First-principles data

Task: estimate the LDA result for cubic PuCo2 [Fd-3m, No. 227].
Answer: DOS near E_F (about ±0.4 eV) 3.320 states/eV per atom and largest local spin magnetic moment μ_spin 0.000 Bohr magnetons

Q: What does HSE06 give for trigonal ordered Ta2.5Nb1.5CN [P3m1, No. 156]?
A: The DOS near E_F (about ±0.4 eV) is 0.324 states/eV per atom.